Computed values

## ordered Mg₀.₂₅Cd₀.₅Zn₀.₂₅O (Pmmm, #47)
DFT (r2SCAN) results
remark: doubtful: the cell and its end members may not have kept one structure
mixing energy relative to Mg₃ZnO₄ and Cd₃ZnO₄ in the Pmmm structure: 102.6 meV atom⁻¹